First-principles data

compound	space group	functional	θ_D from the mean sound velocity [K]
ordered In0.8Al0.2P0.2Sb0.8	R3m	DFT (PBEsol)	213.1
CoGe4Pt3	Pm	r2SCAN meta-GGA	318.6